We ran HSE06 on NbMoSeTe3 in P3m1 (+1.5% biaxial strain in the (0001) plane) and found that its theoretical electronic band gap is 0.00 eV.
We ran rVV10 on Au2Nb3 in I4/mmm (at 3 GPa) and found that its theoretical electronic band gap is 0.00 eV.
We ran r²SCAN on cubic manganese ruthenium arsenide MnRu2As in Fm-3m and found that its theoretical electronic band gap is 0.00 eV.
When tetragonal Zn-Cu compound Zn2Cu in P4/nmm (under biaxial strain of -3.6% in the (001) plane) is calculated with HSE06, the theoretical electronic band gap is 0.00 eV.
When rhombohedral rubidium cerium sulfide RbCeS2 in R-3m is calculated with r²SCAN, the theoretical electronic band gap is 0.93 eV.
When tetragonal In4NPAs2 in P-4m2 is calculated with HSE06 (remark: doubtful: the run may have ended in a false, metastable or unconverged electronic or spin state), the theoretical electronic band gap is 0.17 eV.
We ran HSE06 on orthorhombic Au-Cu-Zn compound AuCu2Zn in Pmmm and found that its theoretical electronic band gap is 0.00 eV.
When rhombohedral ordered In0.5Ga0.5P in R3m is calculated with TM, the theoretical electronic band gap is 1.00 eV. In experiments on In0.5Ga0.5P (alloy, F-43m), the band gap is 1.85 eV (direct).